When interstitial H near the interface of SiO2 on relaxed Si0.5Ge0.5(001) (1.0 Å from interface 2 on the a-SiO₂ side, q = +1: 1 Ge + 1 Si neighbours, q = -1: 1 Si neighbours) is calculated with HSE (remark: one site in one model; a metastable level; this method missed its lab check), the (+1/0) charge transition level above the VBM of Si₀.₅Ge₀.₅ is 0.58 eV, the (+1/0) charge transition level below the CBM of Si₀.₅Ge₀.₅ is 0.34 eV, the defect level (+1/0) above E_V of a-SiO₂ is 4.85 eV, the trap level (+1/0) below E_C of a-SiO₂ is 2.62 eV, the (0/-1) charge transition level above the VBM of Si₀.₅Ge₀.₅ is 0.57 eV and the (0/-1) charge transition level below the CBM of Si₀.₅Ge₀.₅ is 0.36 eV.